| Compound | Space group | Case | Theory | Result |
|---|---|---|---|---|
| L12 Fe3Al | Pm-3m | (111) surface | r2SCAN | vacuum work function 4.77 eV |
| Cr2F5 | C2/c | - | r2SCAN+U | formation enthalpy -2.89 eV per atom |